DFT results

LDA predicts that a sodium-for-strontium substitution (Na_Sr) in Hg3Sr (P63/mmc, #194) (1 in 6) has a DOS near E_F (about ±0.4 eV) of 0.391 states/eV per atom.
r²SCAN gives TaNbRu6 (I4/mmm) a DOS near E_F (about ±0.4 eV) of 1.068 states/eV per atom.
PBEsol predicts that Hf4ON4 (I4/m) has a DOS near E_F (about ±0.4 eV) of 0.192 states/eV per atom and a ΔE_mix vs. I4/m Hf4O5 and I4/m Hf4N5 of -130.2 meV/atom.
r²SCAN+rVV10 gives a chromium-for-platinum substitution (Cr_Pt) in PtTe (R-3m, #166) (1 in 14) a DOS near E_F (about ±0.4 eV) of 0.464 states/eV per atom, a degree of spin polarisation around E_F of -0.54 %, a net spin magnetisation per cell of 2.893 μ_B and a largest on-site spin moment of 3.160 μ_B.
HISS predicts that a hafnium-for-tantalum substitution (Hf_Ta) (12-fold site) in Ta3B2 (P4/mbm, #127) (1 in 24) (remark: doubtful: the average over energy may be far from the value at the Fermi level itself, and can even change the other way) has a DOS near E_F (about ±0.4 eV) of 0.222 states/eV per atom.
r²SCAN predicts that a neutral La-on-Al antisite in La2Ru2Al (Immm) (35-atom cell) has a DOS near E_F (about ±0.4 eV) of 0.614 states/eV per atom.
HSE06 predicts that a germanium-for-gold substitution (Ge_Au) in AuNb3 (Pm-3n, #223) (1 in 8) has a DOS near E_F (about ±0.4 eV) of 0.887 states/eV per atom.
HISS gives a gallium-for-zinc substitution (Ga_Zn) (4-fold site) in In2Zn3Ba2 (C2/m, #12) (1 in 12) a DOS near E_F (about ±0.4 eV) of 0.562 states/eV per atom.
HSE06 gives a neutral missing carbon atom (V_C) (site 1 of 4) in Ge3SiC4 (Pm, #6) (32-atom cell) a DOS near E_F (about ±0.4 eV) of 0.225 states/eV per atom.
TM gives a neutral indium-on-aluminum antisite defect (In_Al) in AlInAg6 (R-3, #148) (32-atom cell) a DOS near E_F (about ±0.4 eV) of 0.277 states/eV per atom.
OFR2 gives a neutral interstitial hydrogen atom (H_i) in CuAg2Mg (I-4m2, #119) (36-atom cell) a DOS near E_F (about ±0.4 eV) of 0.281 states/eV per atom.
PBEsol gives a neutral missing gold atom (V_Au) in CuAuY2Si2 (P-6m2, #187) (24-atom cell) a DOS near E_F (about ±0.4 eV) of 0.452 states/eV per atom.
PBEsol predicts that a neutral Ca interstitial in BaCaN4 (C2) (24-atom cell) has a DOS near E_F (about ±0.4 eV) of 0.511 states/eV per atom.
HISS predicts that Sb substituting for Si in Ti5Si3 (P63/mcm) (1 in 18) has a DOS near E_F (about ±0.4 eV) of 0.389 states/eV per atom.
r²SCAN gives a neutral missing carbon atom (V_C) (next to 6 Nb) in NbHfCN (P3m1, #156) (32-atom cell) a DOS near E_F (about ±0.4 eV) of 0.351 states/eV per atom.
r²SCAN predicts that a neutral zinc-on-copper antisite defect (Zn_Cu) in ZnCuScMg (F-43m, #216) (32-atom cell) has a DOS near E_F (about ±0.4 eV) of 0.445 states/eV per atom.
r²SCAN+SOC predicts that beta-Nb2C has a DOS near E_F (about ±0.4 eV) of 0.450 states/eV per atom.
HSEsol predicts that a zinc-for-germanium substitution (Zn_Ge) (4-fold site) in Cu4AgLa2Ge3 (P-4m2, #115) (1 in 12) has a DOS near E_F (about ±0.4 eV) of 0.297 states/eV per atom.
LDA gives a neutral Nb vacancy (next to 9 Co, 3 Cu, 3 Nb and 1 Ti) in TiNb3Co7Cu (Cm) (36-atom cell) a DOS near E_F (about ±0.4 eV) of 1.338 states/eV per atom.
PBEsol predicts that Mn3Si (Fm-3m) (remark: doubtful) has a DOS near E_F (about ±0.4 eV) of 0.963 states/eV per atom, a degree of spin polarisation around E_F of 64.54 % and a largest on-site spin moment of 2.206 μ_B. As measured, Mn3Si (Fm-3m) has an ordered moment of 1.7 μB (DO3, for Mn, B site, neutron diffraction).
r²SCAN predicts that NbPd14Zn (P4/mmm) has a DOS near E_F (about ±0.4 eV) of 0.936 states/eV per atom.
HSE06 predicts that a neutral silicon self-interstitial (Si_i) in PtIrSi (F-43m, #216) (48-atom cell) has a DOS near E_F (about ±0.4 eV) of 0.199 states/eV per atom.
HISS gives a gallium-for-zinc substitution (Ga_Zn) (next to 4 Ir and 6 Zn) in Zn7Ir5Sr (C2, #5) (1 in 14) a DOS near E_F (about ±0.4 eV) of 0.345 states/eV per atom.
HSE06 gives SrCaCu4Al6 (P6/mmm) (remark: doubtful) a DOS near E_F (about ±0.4 eV) of 0.220 states/eV per atom.
r²SCAN gives Pd4Se5S3 (R3, #146) a DOS near E_F (about ±0.4 eV) of 0.571 states/eV per atom.
r²SCAN+SOC predicts that a carbon-for-phosphorus substitution (C_P) (site 3 of 5) in Nb8AsP7 (Amm2, #38) (1 in 14) has a DOS near E_F (about ±0.4 eV) of 0.329 states/eV per atom.
PBEsol predicts that a palladium-for-gold substitution (Pd_Au) in Sn3AuBa2 (Fmmm, #69) (1 in 4) has a DOS near E_F (about ±0.4 eV) of 0.449 states/eV per atom.
TM gives a cadmium-for-zinc substitution (Cd_Zn) in Al6Zn2Fe (P31m, #157) (1 in 12) a DOS near E_F (about ±0.4 eV) of 0.418 states/eV per atom.
PBEsol gives a neutral missing hafnium atom (V_Hf) (site 1 of 2) in Hf6C5O (C2/m, #12) (36-atom cell) a DOS near E_F (about ±0.4 eV) of 0.194 states/eV per atom.
PBEsol gives a neutral aluminum-on-manganese antisite defect (Al_Mn) in Al2NiIr2MnZr2 (P-4m2, #115) (32-atom cell) a DOS near E_F (about ±0.4 eV) of 0.486 states/eV per atom.
MS0 predicts that HfLa2 (Immm, #71) has a DOS near E_F (about ±0.4 eV) of 1.384 states/eV per atom.
r²SCAN gives a hafnium-for-zirconium substitution (Hf_Zr) in GaRhRuZr (F-43m, #216) (1 in 8) a DOS near E_F (about ±0.4 eV) of 0.140 states/eV per atom.